{"formula": "fluorite CdF2", "case": "+1.6% (001) biaxial strain", "xc": "r2SCAN", "remark": "doubtful", "harmonic mean of the directional hole effective masses [mₑ]": 2.669}
{"formula": "δ-Al3Ni2", "case": "+2% [0001] uniaxial strain", "xc": "LDA (VWN)", "density of states N(E) averaged over approximately EF ± 0.2 eV [states/eV per atom]": 0.262}